* LiInPu2Cl8 (P2/m): r2SCAN+rVV10 shifted to the HSE06 gap calculated absorption threshold measured from the band-gap energy 0.05 eV, photon energy at which the direct absorption coefficient reaches 10 μm⁻¹ 4.97 eV, linear absorption coefficient (direct transitions, 589 nm) 0.00 per μm, ideal PCE at 0.5 μm absorber thickness (direct transitions only) 7.9 %
* TlNb2PS10 (Pc): r2SCAN+rVV10 shifted to the HSE06 gap calculated absorption threshold measured from the band-gap energy 0.21 eV, photon energy at which the direct absorption coefficient reaches 10 μm⁻¹ 3.25 eV, linear absorption coefficient (direct transitions, 589 nm) 0.00 per μm, ideal PCE at 0.5 μm absorber thickness (direct transitions only) 14.1 %